First-principles data

Within N12, LaNi7O12 (Im-3) (at the lattice parameters of LuNi7O12) is found to have an electronic DOS in a window of about ±0.4 eV centered on the Fermi energy of 0.635 states/eV per atom, a spin polarisation in the vicinity of the Fermi level of -18.29 % and a largest single-site spin moment (m_max) of 0.415 μ_B.
Cu3Ga3SiSe8 (P-4) was studied in r2SCAN, where its average volume per atom equals 22 Å³/atom.
PdS (P63/mmc) was studied in PBEsol, where its C44 equals 3.09 GPa.
Within r2SCAN, HfNb2CrC4 (C2/m) is found to have an average volume per atom of 11 Å³/atom.
Cd3HgSeS3 (P1) was studied in PBEsol, where its electron effective mass m* equals 0.05 m_0.
Within r2SCAN, Ti3Cu2In3 (P-62m) ((0001) plane strained biaxially by -0.8%) is found to have an electronic DOS in a window of about ±0.2 eV centered on the Fermi energy of 0.575 states/eV per atom, a spin polarisation in the vicinity of the Fermi level of -61.90 %, a largest single-site spin moment (m_max) of 0.276 μ_B, a total energy per atom referenced to zero strain of 1.111 meV/atom and a mean in-plane stress σ∥ (positive = tensile) of -1.462 GPa.
Ca3Al2In4 (C2/m) was studied in PBEsol, where its E_form equals -0.4 eV atom⁻¹.
CH4P2O (P-421m) (P = 3 GPa) was studied in r2SCAN+D3(BJ), where its average volume per atom equals 12 Å³/atom.
Within PBEsol, LiTaO2 (P63/mmc) (remark: without LO-TO splitting) is found to have an ω_max(Γ) of 682 cm-1.
Ta2B (I4/mcm) was studied in LAK, where its electronic DOS in a window of about ±0.2 eV centered on the Fermi energy equals 0.412 states/eV per atom.
Within PBEsol+SOC, FePt3Cd2 (P4/mmm) is found to have a calculated band gap Eg of 0.0 eV.
Within r2SCAN, Au4Ag3 (Immm) is found to have an electronic DOS in a window of about ±0.2 eV centered on the Fermi energy of 0.229 states/eV per atom.
Ti3C2N (Immm) (at 3 GPa) was studied in AM05, where its electronic DOS in a window of about ±0.2 eV centered on the Fermi energy equals 0.262 states/eV per atom.
MgZnO2 (R-3m) was studied in MACE-MPA-0 (machine-learned potential), where its E_form equals -2.1 eV atom⁻¹.
B19 MoIr (Pmma) was studied in optB86b-vdW, where its electronic DOS in a window of about ±0.2 eV centered on the Fermi energy equals 0.685 states/eV per atom and its ⟨vF⟩ equals 5.424 10⁵ m/s.
Within r2SCAN, Mg2KAlTe4 (I-42m) (remark: doubtful) is found to have a directionally averaged hole effective mass (harmonic mean) of 0.665 m_0.
Within HSE06, Pb3Zn5S8 (P3m1) is found to have a calculated min. direct gap of 1.084 eV.
Within PET-OMAD-S (machine-learned potential), In5GaSb6 (P3m1) is found to have a bulk modulus K of 42 GPa.
Within r2SCAN, GeSi2 (P6222) is found to have an average volume per atom of 16 Å³/atom.
Within MACE-MPA-0 (machine-learned potential), Ca2RuAgO6 (R3) is found to have an average volume per atom of 15 Å³/atom.
RbGeTe2 (I4/mcm) (at the lattice parameters of RbSnTe2) was studied in HSE06, where its electronic DOS in a window of about ±0.2 eV centered on the Fermi energy equals 0.329 states/eV per atom.
Within r2SCAN, Ir5Au (Cmmm) ((100) plane strained biaxially by +1%) is found to have a unit-cell parameter a of 3.851 Å, a b lattice parameter of 11.90 Å, a lattice constant c of 3.919 Å, a calculated density of 21.42 g/cm^3, a nearest-neighbor distance averaged over all atoms of 2.691 Å and a shortest Au nearest-neighbour distance of 2.747 Å.
AgCN (R3m) ((11-20) plane strained biaxially by -0.5%) was studied in HSE06+D3, where its unit-cell parameter a equals 6.305 Å, its lattice constant c equals 5.211 Å, its calculated density equals 3.695 g/cm^3, its nearest-neighbor distance averaged over all atoms equals 1.442 Å, its shortest C nearest-neighbour distance equals 1.158 Å and its longest center-to-vertex distance in the C coordination polyhedron equals 1.158 Å. As measured, unstrained AgCN (R3m) has a = 6.01, c = 5.27 Å and a density of 3950 kg/m³ (298 K).
Within PBEsol, Ni2RuAl4 (R3m) is found to have an average volume per atom of 13 Å³/atom.
Within LAK, KCdGeO3F (P-6m2) is found to have an electron effective mass m* of 0.33 m_0.
Within PBEsol, Fe3GaZn2 (P4/mmm) is found to have a calculated density of 8.448 g/cm^3, a nearest-neighbor distance averaged over all atoms of 2.506 Å, a unit-cell parameter a of 3.029 Å, a lattice constant c of 7.887 Å and an average distance from the Zn site to its 8 nearest neighbors of 2.519 Å.
Rh2B (Pnnm) (P = 4 GPa) was studied in r2SCAN, where its average volume per atom equals 12 Å³/atom.
Within r2SCAN, Nb2SeS (Cm) (+1% biaxial strain in the (001) plane) is found to have a unit-cell parameter a of 6.793 Å, a b lattice parameter of 6.875 Å, a lattice constant c of 12.12 Å, a calculated density of 7.255 g/cm^3, a nearest-neighbor distance averaged over all atoms of 2.554 Å and a shortest Se nearest-neighbour distance of 2.568 Å.
Within MACE-MPA-0 (machine-learned potential), InGa4Al2N7 (R3m) is found to have an average volume per atom of 12 Å³/atom.
Heusler ZrCo2Sn was studied in HSEsol, where its largest single-site spin moment (m_max) equals 1.399 μ_B.
Within SCAN, VZr2NbO8 (Cmm2) (remark: doubtful: it includes the strain energy of another functional's geometry) is found to have an E_form of -3.3 eV atom⁻¹.
Within rev-vdW-DF2, SO3 (P21/c) (+1% uniaxial strain along [001]) is found to have a calculated min. direct gap of 5.152 eV.